Calculated properties

compound; symmetry; case; method; remark; result
Sr4Sn2Bi5; P-1; neutral Sn vacancy, 33-atom cell, from the pure elements; DFT-PBEsol; -; defect formation energy 0.60 eV
Al₂Co₂CuIrMn₂; P4̄m2; -; DFT-PBEsol; -; volume 12.1 Å³/atom
NiRh7Pd2; C2; -; DFT-PBEsol; -; volume 13.4 Å³/atom
Pd₆SiZn(1 0 0) slab; I4/mmm; 10.1-Å-thick slab; HSE03; -; calculated band gap 0.00 eV
A15 IrMo₃; -; Pd_Ir center, 1 of 8 replaced; DFT (LDA); doubtful: it includes the strain energy of another functional's geometry; substitution energy 0.64 eV
Zr5Ge4; P63/mcm; Nb substituting for Zr (8-fold site), 1 in 20; DFT-PBEsol; -; substitution energy 0.38 eV
HfScZr₆; P6̄m2; Mo_Zr center (site 1 of 2), 1 of 18 replaced; DFT-HSE06; doubtful; substitution energy 1.37 eV
Au3InGaSn; P21/m; neutral Sn-on-Ga antisite, 24-atom cell; HSEsol; -; density of states within about 0.4 eV of the Fermi level 0.297 states/eV per atom
CaN₂Ti; Pmmn; -; DFT-HSE06; -; calculated band gap 1.91 eV
BaO₈P₂Sc; P3̄m1; Sb_P center, 1 of 6 replaced; DFT-PBEsol; -; substitution energy 5.62 eV
CaScCu2Ge2; P-3m1; -; DFT-r2SCAN; -; "lattice constant a 4.213 Å; lattice constant c 7.096 Å"
AlBNb₄; P4/mcc; neutral Nᵢ center, calculated in a cell of 24 atoms; HSEsol; -; density of states within about 0.4 eV of the Fermi level 0.383 states/eV per atom